Calculated properties

| compound | symmetry | case | method | IP (HSE06, most stable facet) [eV] | HSE06 electron affinity [eV] |
|---|---|---|---|---|---|
| Cd$_4$(SH)S$_3$Cl | P2$_1$/m | (001) face | HSE06, as a correction to r2SCAN+rVV10 | 6.59 | 3.95 |